Computed values

rev-vdW-DF2 gives the band of the symmetric N-C stretch of CH3 bonded to N (one mode per cell) at the reacting site after the step O-Hf(C5H5)(NMe2)2* → O-HfH(C5H5)(NMe2)* + MeN=CH2 (earlier: HfCp(NMe2)3 binds at O-H and loses NMe2 as HNMe2) on hydroxylated (101) face of α-cristobalite SiO2 with 4.9 OH nm⁻² present as single silanols (lateral cell size 1.6 nm²) (remark: such values missed their lab check in r2SCAN+rVV10; the product may have lower forms) a harmonic vibrational wavenumber ν̃ of 937 1/cm.